Q: What does LAK on r²SCAN geometries give for a Zn atom (bonded to 5 O; 3.72 Å from the defect) at an O vacancy holding one H (charge -1; as H on metal; the missing O was bonded to 2 In and 1 Ga; nearest metals In at 1.8 Å, Ga at 2.1 Å, In at 2.4 Å, In at 3.5 Å and Ga at 3.5 Å) in a-InGaZnO₄ (cooling rate 270 K/ps) (remark: such values missed their lab check; a learned potential made the glass; it may ionize in a larger cell; metals trap two of the electrons, and in HSE06 such forms are almost never as stable as charge +1)?
A: The ⁶⁷Zn quadrupole coupling constant (C_Q) is 16.6 MHz.

Task: estimate the r²SCAN+rVV10 result for the reaction O-H* + B2H6 → O-B2H5* + H2 (first ligand exchange) on α-cristobalite SiO2(101) with 4.9 single silanols per nm² (1.63 nm² cell) (remark: not checked against measurements).
Answer: precursor-state adsorption energy before reaction (negative = bound) -0.28 eV and reaction energy from separated reactants to separated products, best site found -0.86 eV